Computed values

Q: What does B3LYP-D4/C-PCM give for the second transition state in the aqueous oxidation of the Ge-H bond of Ge(GeH3)F2-H (a cluster model of germanium) by HO2⁻ (3 further explicit waters, etchant at 1 mol/L, multistep oxidation; at this point: H-O forms, Ge-H breaks, O-O breaks and H transfer)?
A: The Ge-H bond distance (bond to the leaving group) is 1.672 angstrom and the imaginary frequency magnitude is 846 cm-1.

Q: What does r2SCAN+rVV10 give for Hf0.5Zr0.5O2 in the tetragonal P42/nmc structure with Er replacing 6.25% of the cations, charge-balanced by vacancies on 1.56% of the O sites (on a (001) polar-phase template at -2% epitaxial strain, in its own energetically favored orientation, one Hf15Zr15Er2O63 quasirandom configuration)?
A: The crystallographic density is 8.545 g/cm^3 and the effective polar phonon frequency ω_eff is 235 cm-1.

Q: What does PBE0-D3(BJ)//ωB97X-D3(BJ) give for the gas-phase ion-pair formation e⁻ + BH2(iPr) → BH2⁻ + iPr⁺ + e⁻ (remark: not checked against measurements; a ground state's spin is unsure)?
A: The 0 K thermochemical threshold energy is 11.00 eV.

Task: estimate the ωB97M-V//PBE0-D3(BJ) result for the gas-phase reaction WO2HBr → WO2 + HBr (remark: not checked against measurements; the saddle lies below the separated products; spin-contaminated).
Answer: ΔH‡ (298 K), one step 318.5 kJ/mol, Gibbs free energy of activation at 298 K and 1 bar (one step) 313 kJ/mol, Gibbs free energy of activation at 500 K and 1 bar (one step) 310 kJ/mol and Gibbs free energy of activation at 700 K and 1 bar (one step) 309 kJ/mol

Task: estimate the HSE06 + one-dimensional multiphonon theory result for substitutional Tc on the Ga site in InGaZnO4 (P2/m, No. 10) (ordered cation arrangement, net magnetization 3 μB (q = +1), 4 μB (q = 0)) (remark: other routes probably dominate; such values missed their lab check badly, and real capture can be far faster).
Answer: hole trapping cross-section at 150 K, direct multiphonon mechanism, trap charge 0 before capture 9.1e-24 cm², hole trapping cross-section at 450 K, direct multiphonon mechanism, trap charge 0 before capture 6.5e-22 cm², hole trapping coefficient at 300 K via direct multiphonon emission, trap charge state 0 prior to capture 7.4e-16 cm³/s and activation energy of the hole capture cross section near 300 K for charge state 0 0.12 eV

Task: estimate the scalar-relativistic r2SCAN result for the Mg–Pb pair (neutral atoms, isolated) (lowest state found, a positive value means Pb is the positive end of the dipole).
Answer: electric dipole moment μ(r = 0.6 Å) 2.72 D, electric dipole moment μ(r = 0.7 Å) 2.21 D, electric dipole moment μ(r = 0.8 Å) 0.60 D, electric dipole moment μ(r = 0.9 Å) -0.78 D, electric dipole moment μ(r = 1 Å) -0.84 D and electric dipole moment μ(r = 1.1 Å) -0.79 D

Q: What does HSE06 give for YZn3 (Pnma, No. 62) (structure optimized with r2SCAN, axes chosen so that c > a > b)?
A: The (ρ₀λ)_a, constant mean free path is 16.8 ×10⁻¹⁶ Ω m², the b-axis ρ₀λ figure of merit in the constant-mean-free-path approximation is 14.3 ×10⁻¹⁶ Ω m², the (ρ₀λ)_c, constant mean free path is 24.7 ×10⁻¹⁶ Ω m² and the resistivity × mean free path (constant MFP, based on direction-averaged conductivity) is 17.7 ×10⁻¹⁶ Ω m².

Task: estimate the r2SCAN result for a free-standing [010] NW (diameter 0.46 nm) of PtSi (Pnma, No. 62) (4-atom Pt2Si2 repeat unit) (remark: not checked against measurements; the relaxation wasn't fully converged; magnetic here, unlike the bulk, perhaps spuriously).
Answer: per-atom excess energy E_exc vs. bulk (0 K) 1.364 eV/atom and excess energy per unit nominal surface area at 0 K 1.67 J m-2

Task: estimate the harmonic transition-state theory on rev-vdW-DF2 result for the decomposition of chemisorbed or physisorbed SiHCl3 to surface-bound SiHCl2 and Cl on Co/Si-terminated CoSi2(110) (remark: this method missed its lab check on barriers; it probably has a faster way to split).
Answer: log₁₀ of the forward rate constant k_f (s⁻¹) at 200 °C 8.5, log₁₀ of the forward rate constant k_f (s⁻¹) at 300 °C 9.1, log₁₀ of the forward rate constant k_f (s⁻¹) at 400 °C 9.5, log10(k_rev/s⁻¹) at 300 °C, per site at unit coverages 1.8 and log10 of the reactive sticking probability at 300 °C -3.6

Task: estimate the scalar-relativistic r2SCAN result for the Si–As pair (neutral atoms, isolated) (lowest-energy spin-unrestricted solution found).
Answer: excess of α over β electrons at an interatomic distance of 0.5 Å 1, excess of α over β electrons at an interatomic distance of 0.6 Å 1, excess of α over β electrons at an interatomic distance of 0.7 Å 1, excess of α over β electrons at an interatomic distance of 0.8 Å 1, excess of α over β electrons at an interatomic distance of 0.9 Å 1 and excess of α over β electrons at an interatomic distance of 1 Å 1

Q: What does r2SCAN+rVV10 give for the reaction OH* + imidazole → N2C3H3* + H2O on methylated amorphous SiO2 (a model of SiOCH), with 2.8 Si-CH3 and 1.4 OH per nm² (1.45 nm² cell) (remark: one patch of a glass that a learned potential made; the slab may have a lower form)?
A: The Bader partial charge on the reacting Si atom in the transition-state structure is 3.34 e, the Bader partial charge on the reacting O atom in the transition-state structure is -1.35 e, the Bader partial charge on the reacting N atom in the transition-state structure is -1.45 e and the Bader partial charge on the reacting H atom in the transition-state structure is 0.61 e.

Q: What does r2SCAN+rVV10 with HSE06 band edges give for substitutional C on the Zn site in zinc-blende ZnTe (remark: a charge may not be stable; a further charge may be stable)?
A: The highest thermodynamically stable charge state is 2 e.

Q: What does PBE0-D3(BJ)//ωB97X-D3(BJ) give for the gas-phase silylation ZrF4 + Si2H6 → Zr(SiH3)F3 + SiH3F (remark: not checked against measurements)?
A: The activation enthalpy ΔH‡ at 298 K for the singlet pathway from isolated reactants is 133.1 kJ/mol.

Q: What does optB88-vdW//rev-vdW-DF2 give for atomic F adlayer on Al/Ir-terminated IrAl(110) (surface cell area 1.02 nm²) (remark: not checked against measurements; the surface itself rearranges)?
A: The adsorbate formation energy averaged over the layer, 3.9 nm⁻², with the chemical potential set by F2(g) is -3.57 eV, the adsorbate formation energy averaged over the layer, 5.9 nm⁻², with the chemical potential set by F2(g) is -3.55 eV, the adsorbate formation energy averaged over the layer, 7.8 nm⁻², with the chemical potential set by F2(g) is -3.53 eV and the adsorbate formation energy averaged over the layer, 9.8 nm⁻², with the chemical potential set by F2(g) is -3.54 eV.

Task: estimate the r2SCAN+rVV10 result for the band of the skeletal bend at Hf bonded to F and six O (mixed with the skeletal bend at W bonded to five F and two O; Hf-O stretch of OH bonded to two Hf; the 3rd highest in wavenumber of 4 such; 2 modes per cell) at the reacting site after the step O-H* + WF6 → O-WF5* + HF on OH-covered monoclinic HfO2(-111) (2.3 terminal OH nm⁻², 2.3 bridging OH nm⁻²) (cell area 1.3 nm²) (remark: not checked against measurements; the product may have lower forms; less sure, as it couples to atoms that were held).
Answer: IR intensity per cell with the field normal to the surface 31 km/mol

Task: estimate the r2SCAN result for an O atom (bonded to 2 In and 2 Zn; 3.87 Å from the defect) at an O vacancy holding one H (charge +1; as H on metal; the missing O was bonded to 3 In and 1 Zn; nearest metals Zn at 1.9 Å, In at 2.2 Å, In at 2.3 Å, In at 2.7 Å and Zn at 3.6 Å) in amorphous phase of In-Ga-Zn-O with 1:1:2 cation stoichiometry (remark: such values missed their lab check; a learned potential made the glass; includes a lasting rearrangement of the glass).
Answer: nuclear quadrupole coupling constant C_Q of ¹⁷O 1.93 MHz and asymmetry parameter η of the electric field gradient tensor 0.85

Task: estimate the rev-vdW-DF2//r2SCAN+rVV10 result for the reaction [C4H9S]* + MoCl5 → Cl* + [C4H9S]MoCl4 at a full inhibitor layer of butanethiol (bound by BuSH → C4H9S* + ½ H2; 6.1 per nm²), less one molecule per cell, on bare (111) face of copper (1.48 nm² supercell) (remark: not checked against measurements; the top may be a constrained point on the way into the layer).
Answer: apparent barrier (transition state vs. separated reactants) -0.79 eV

Task: estimate the r2SCAN result for an In atom (bonded to 5 O and 1 H; to 5 O without the defect; 2.18 Å from the defect) at interstitial H (charge -1; as H on metal; nearest metals In at 1.9 Å, In at 2.0 Å, In at 2.2 Å, Zn at 2.9 Å and In at 3.5 Å) in amorphous In-Ga-Zn oxide (In:Ga:Zn = 5:1:6) (remark: not checked against measurements; a learned potential made the glass; usually not the lowest form at this charge; includes a lasting rearrangement of the glass; without the cell's charged background, about 0.2 eV higher per unit of positive charge; with the core hole its sign may differ).
Answer: initial-state chemical shift of the In 1s binding energy from its mean in the defect-free film 0.34 eV and ΔE_B(In 1s, initial state) with respect to the same site in the defect-free cell 0.44 eV

Q: What does ωB97M-V/C-PCM//B3LYP-D4 give for Si–H scission in Si native oxide by HCl(aq) (cluster model: Si(OSiH3)3-H) (3 extra explicit H2O, [preassociated etchant] = 1 M, direct route, no adduct) (remark: this method missed its lab check)?
A: The free energy of the pre-reaction complex with respect to the isolated reactants at 25 °C is 31.8 kJ/mol, the Gibbs free energy of activation for Si–Cl bond formation, Si–H bond cleavage and 2 H transfers at 25 °C relative to the separated reactants is 135.7 kJ/mol and the relative Gibbs energy of the post-reaction complex (25 °C, separated reactants as zero) is -15.4 kJ/mol.

Task: estimate the optB86b-vdW on r2SCAN geometries result for Ag migration by the vacancy mechanism in NiAl (Pm-3m) (on Ni's site, paired with a vacancy of Ni) (remark: not checked against measurements).
Answer: solute–vacancy binding enthalpy at 0 K (positive when the pair is bound) 0.07 eV

Task: estimate the PBEsol result for (Ca, Ge) co-doped layered hexagonal AlN with 8.33% Ca and 8.33% Ge on the cation sites, layers held flat (fully relaxed Al40Ca4Ge4N48 supercell, one special quasi-random structure) (remark: not checked against measurements).
Answer: lattice parameter a 3.363 angstrom and c 4.224 angstrom

Task: estimate the r2SCAN result for a free-standing 1.15 nm thick (111) film of Al (Fm-3m) (5 atomic layers, with 7.3 N atoms/nm² adsorbed in an ordered layer on the top face).
Answer: adsorption height of N relative to the highest film atom -0.50 angstrom and shortest N–Al adsorbate–substrate distance 1.80 angstrom

Task: estimate the RPBE//rev-vdW-DF2 result for adsorbed SiH2OCH3 on Si-terminated TaSi2(10-12) (remark: the same calculation in rev-vdW-DF2 missed its lab check; the surface itself rearranges).
Answer: ΔE_form (ref. CH4(g), H2O(g), SiH4(g), H2(g)) 0.32 eV

Task: estimate the r2SCAN with semicore states result for an O atom (bonded to 2 In, 1 Ga and 1 Zn at 1.87 to 2.40 Å) in amorphous phase of In-Ga-Zn-O with 3:1:1 cation stoichiometry (defect-free, melt-quenched sample 1) (remark: such values missed their lab check; a learned potential made the glass).
Answer: nuclear quadrupole coupling constant C_Q of ¹⁷O -3.02 MHz

Task: estimate the HSE06-D3(BJ)//r2SCAN+rVV10 result for the reaction N-H* + HfCl4 → N-HfCl3* + HCl (first ligand exchange) on GaN(10-10), with one NH2 on each top Ga and one H on each top N (0.99 nm² cell) (remark: not checked against measurements).
Answer: energy of adsorption before reaction, with negative values for bound states -2.66 eV, reaction energy from separated reactants to separated products -0.53 eV, reaction energy at the most stable site found, from separated reactants to separated products -0.93 eV, ΔE_rxn from the separated reactants to the adsorbed products, prior to desorption -2.27 eV and E_des of the gaseous product 1.74 eV

Task: estimate the r2SCAN on r2SCAN+rVV10 geometries result for reacted Si(OEt)4 (split into C6H15O3Si (on Ir and O) and C2H5O (on Ir)) on p(2×2)-O/Ir(111) (0.25 ML, fcc hollow) (0.98 nm⁻² coverage) (remark: other products may be lower).
Answer: work function Φ of the adsorbate/substrate system 4.47 eV

Task: estimate the r2SCAN on HSE06 geometries result for Si on In's site next to interstitial O in bixbyite In2O3 (Ia-3) (charge 0, spin 1/2, on the In site with 6 O at a mean 2.19 Å, about C1 symmetry, nucleus: O with 1 Si at 1.62 Å and 1 In at 2.47 Å, part of the defect, 2.09 Å from the atom with the most spin) (remark: this charge is never the stable one).
Answer: Voronoi atomic spin population ρ 0.291 electrons

Task: estimate the harmonic transition-state theory on rev-vdW-DF2 result for C2* → 2 C* on the N/Ti-terminated TiN(100) surface (remark: this method missed its lab check on barriers).
Answer: log₁₀ of the forward rate constant k_f (s⁻¹) at 200 °C -3.1, log₁₀ of the forward rate constant k_f (s⁻¹) at 300 °C -0.3, log₁₀ of the forward rate constant k_f (s⁻¹) at 400 °C 1.6 and log10(k_rev/s⁻¹) at 300 °C, per site at unit coverages 8.0

Task: estimate the B2GP-PLYP-D3(BJ)//ωB97X-D3(BJ) result for the gas-phase dissociative electron attachment e⁻ + ZrMeCl → ZrCl⁻ + CH3 (remark: not checked against measurements; a ground state's spin is unsure; spin-contaminated).
Answer: 0 K thermochemical threshold energy 2.06 eV

Task: estimate the transition-state theory on RPBE//r2SCAN+rVV10 result for the reaction Si2Cl6(g) → Si2Cl5* + Cl* (dissociative adsorption) at two bonded surface atoms (bare Si and bare Si) on (110)-oriented Si with an otherwise H-saturated surface (1.25 nm² supercell) (remark: r2SCAN+rVV10 missed its lab check on barriers).
Answer: common logarithm of the reaction rate in s⁻¹ per open site under 1 Torr of reactant gas at 400 °C -6.6, common logarithm of the reaction rate in s⁻¹ per open site under 1 Torr of reactant gas at 600 °C -5.0, common logarithm of the reaction rate in s⁻¹ per open site under 1 Torr of reactant gas at 800 °C -4.0 and common logarithm of the reaction rate in s⁻¹ per open site under 1 Torr of reactant gas at 1000 °C -3.2

Task: estimate the ωB97X-D3(BJ) result for gaseous TiCp(NMe2)3⁺ (doublet, cation of: (cyclopentadienyl)tris(dimethylamido)titanium).
Answer: length of the shortest bond between central Ti and ligand C 2.322 angstrom, largest Ti–C separation between centre and ligand 2.377 angstrom, length of the shortest bond between central Ti and ligand N 1.860 angstrom, largest Ti–N separation between centre and ligand 2.113 angstrom, smallest Cp–Ti–N bond angle 108 deg and maximum Cp_cent–Ti–N angle 120 deg

Q: What does PBEsol + Boltzmann transport with a constant mean free path give for BaCuBi (P63/mmc, No. 194) (DFT-r2SCAN optimised crystal structure) (remark: not checked against measurements; without dispersion, so weakly bound layers or chains may lie too far apart; its Fermi surface is small, so slight doping could change this greatly; it has a gap, or nearly one, in some functional, so may be no metal)?
A: The transverse orbital magnetoresistance Δρ/ρ at Bλ = 100 T nm (averaged over three axes) is 3.1 %, the transverse orbital magnetoresistance Δρ/ρ at Bλ = 1000 T nm (averaged over three axes) is 170 %, the longitudinal orbital MR ratio [ρ(B) − ρ(0)]/ρ(0) at Bℓ = 100 T nm, three-axis mean is 0.12 % and the longitudinal orbital MR ratio [ρ(B) − ρ(0)]/ρ(0) at Bℓ = 1000 T nm, three-axis mean is 1.7 %.